Simulation summary

Within r²SCAN+rVV10, the (121) facet of orthorhombic calcium zirconium oxide (space group #62) is found to have a γ_surf of 1.56 J m-2. Within r²SCAN+rVV10, HgMg2Li3 (space group #38) is found to have an average volume per atom of 18.6 A^3/atom. barium ditelluride (space group #140) was studied in HSE06 with spin-orbit coupling where it matters, averaged at 300 K, over all directions, where its HSE06 mean hole effective mass mh* equals 0.40 mₑ. Ruddlesden-Popper dibarium stannate (space group #139) was studied in DD-r²SCANH with spin-orbit coupling, where its calculated bandgap energy equals 5.53 eV. Within PBEsol, Cu3AsS4 (space group Pmn21) is found to have a crystal density of 4.62 g/cc, an energy relative to competing phases of 29 meV/atom and an electronic density of states at the Fermi level N(EF) of 0.05 per eV per atom. Measurements on it find a density of 4.45 g/cm³ (enargite). Within r2SCAN, the (101) surface of Nb5Ge4 (space group Pnma) is found to have an E_vac − EF of 4.23 eV. Within HSE06, chalcopyrite-type BeSiP2 is found to have an average volume per atom of 16.6 A^3/atom. Within derived from a search for surface states (r²SCAN+rVV10), lanthanum(III) sulfide (space group #62) is found to have a semilocal Eg(surface)/Eg(bulk) of 100 %.